| Compound | System | Method | Remark | Result |
|---|---|---|---|---|
| one Hf atom on free-standing monolayer 1H-WSe2 with one W vacancy | where it lands from below | r2SCAN+rVV10 | this method missed its lab check | height above the mid-plane of the sheet 0.00 Å |
| single Li atom on freestanding 1H-NbS₂ monolayer with one S vacancy in the top S layer | adsorbed from below | rev-vdW-DF2 | the same calculation in r2SCAN+rVV10 missed its lab check | height above the mid-plane of the sheet -2.78 Å |
| one Cr atom on suspended single-layer h-BN with a 21.8° tilt GB made of 5-7 rings, N-N bonded | at the preferred binding site | r2SCAN+rVV10 | - | height above the mid-plane of the sheet -1.91 Å; q_Bader(Cr) 1.10 e; Hirshfeld-partitioned spin magnetization on Cr 3.85 μ_B; total magnetic moment 4 μ_B; nearest-neighbor Cr–N distance 1.85 Å |
| one Al atom on free-standing monolayer GaSe with one Se vacancy in the upper face | at the transition state for passing through | r2SCAN+rVV10 | - | height above the mid-plane of the sheet -3.27 Å; q_Bader(Al) 1.62 e; Hirshfeld-partitioned spin magnetization on Al 0.47 μ_B; total magnetic moment 1 μ_B; nearest-neighbor Al–Se distance 2.41 Å; structural deformation energy of the sheet 2.66 eV |
| Ti single atom + 2 V_Se (adjacent, both top layer) in free-standing 1H-WSe₂ monolayer | adatom arriving from the upper side, at its relaxed position | r2SCAN+rVV10 | this method missed its lab check | height above the mid-plane of the sheet 1.85 Å |
| single Pb atom on freestanding 1H-MoSe₂ monolayer with one Se vacancy in the top Se layer | adatom arriving from the upper side, at its relaxed position | r2SCAN+rVV10 | this method missed its lab check | height above the mid-plane of the sheet 2.40 Å |
| K adatom on free-standing 1H-WS₂ monolayer with a WS_3 vacancy cut from the upper face, one W removed with three of its S neighbours | saddle-point geometry for through-sheet diffusion | r2SCAN+rVV10 | - | height above the mid-plane of the sheet -0.47 Å; q_Bader(K) 0.71 e; Hirshfeld-partitioned spin magnetization on K 0.02 μ_B; total magnetic moment 1 μ_B; nearest-neighbor K–S distance 2.72 Å; nearest-neighbor K–W distance 3.17 Å |
| individual Sb atom on a free-standing 1H-MoSe₂ monolayer in which O occupies one Se site of the upper Se plane | adsorbed from below | r2SCAN+rVV10 | this method missed its lab check | height above the mid-plane of the sheet -4.67 Å |
| single Co atom on freestanding 1H-WSe₂ monolayer with one Se vacancy in the top Se layer | adatom arriving from the upper side, at its relaxed position | r2SCAN+rVV10 | this method missed its lab check | height above the mid-plane of the sheet 1.68 Å |
| single Ag atom on freestanding 1T-TiS₂ monolayer with one S vacancy in the top S layer | saddle-point geometry for through-sheet diffusion | r2SCAN+rVV10 | - | height above the mid-plane of the sheet -0.21 Å; q_Bader(Ag) 0.17 e; Hirshfeld-partitioned spin magnetization on Ag 0.03 μ_B; total magnetic moment 3 μ_B; nearest-neighbor Ag–S distance 2.38 Å; nearest-neighbor Ag–Ti distance 2.53 Å |
| single Al atom on freestanding 1T-TiS₂ monolayer with one S vacancy in the top S layer | adsorbed from below | r2SCAN+rVV10 | this method missed its lab check | height above the mid-plane of the sheet -2.51 Å |
| single Al atom on freestanding 1H-MoS₂ monolayer with one S vacancy in the top S layer | adsorbed from below | r2SCAN+rVV10 | this method missed its lab check | height above the mid-plane of the sheet -3.28 Å |
| Cr adatom on free-standing 1H-WSe₂ monolayer with a WSe_3 vacancy cut from the upper face, one W removed with three of its Se neighbours | adatom arriving from the upper side, at its relaxed position | r2SCAN+rVV10 | this method missed its lab check | height above the mid-plane of the sheet -0.06 Å |
| one Mo atom on free-standing monolayer 1H-MoS2 with two neighbouring S vacancies in the upper face | where it lands from below | r2SCAN+rVV10 | this method missed its lab check | height above the mid-plane of the sheet -2.95 Å |
| single Mn atom on freestanding 1H-MoTe₂ monolayer with one Te vacancy in the top Te layer | saddle-point geometry for through-sheet diffusion | r2SCAN+rVV10 | the path didn't fully converge | height above the mid-plane of the sheet -0.20 Å; q_Bader(Mn) 0.45 e; Hirshfeld-partitioned spin magnetization on Mn 2.78 μ_B; total magnetic moment 1 μ_B; nearest-neighbor Mn–Mo distance 2.36 Å; nearest-neighbor Mn–Te distance 2.50 Å |
| one Ir atom adsorbed on a freestanding 1H-MoS₂ monolayer bearing one upper-surface V_S, at 6% biaxial tension | adsorbed from below | r2SCAN+rVV10 | this method missed its lab check | height above the mid-plane of the sheet -0.96 Å |